Simulation summary

Formula  Space group  System  Theory  Volume [A^3/atom]
tetragonal RuCoNiAl3  No. 99  -1% biaxial strain in the (001) plane  PET-OMat-S (machine-learned potential)  12.3